Computed values

* amorphous indium-gallium oxide (1:1 In:Ga), O atom (neighbours Ga at 1.84 Å (which has 2 O), Ga at 1.86 Å (4 O), In at 2.15 Å (6 O); 2.94 Å from the defect) at an O vacancy holding one H (charge 0; as H on metal; the missing O was bonded to 3 In and 1 Ga; nearest metals Ga at 1.7 Å, In at 2.2 Å, In at 2.7 Å, In at 2.8 Å and Ga at 3.5 Å): LAK on r2SCAN geometries (remark: a learned potential made the glass; this form is never the stable one in HSE06) net s spin on the atom (in its PAW sphere) 0.008 electrons, net p spin on the atom (in its PAW sphere) 0.050 electrons
* (La, P) co-doped anatase TiO₂ (1 La_Ti + 1 P_Ti in 16 f.u.), most stable configuration found, fully relaxed cell, P1 symmetry: r2SCAN+rVV10 (remark: not checked against measurements) mean bond length of Ti 1.936 Å, effective coordination number of Ti 5.6, mean bond length of La 2.309 Å, effective coordination number of La 5.4, mean bond length of P 1.549 Å, effective coordination number of P 4